KLiO (space group P4/nmm, No. 129) | HSE | calculated band gap: 4.5 eV